First-principles data

formula	space group	system	method	result
ScSbS	P4/nmm, No. 129	-	DFT (PBEsol)	density of electronic states g(E) within roughly 0.2 eV on either side of the Fermi level 0.370 states/eV per atom; GH 45.77 GPa; polycrystalline Young's modulus (Hill) 111.8 GPa; c11 164.7 GPa; c12 48.64 GPa; c13 18.81 GPa
Y₂FeZnO₆	R3̄, No. 148	on the lattice of La2FeZnO6	PBEsol+DMFT	maximum long-time d-shell magnetic moment in the paramagnetic phase 2.112 μB; maximum equal-time d-shell moment 2.401 μB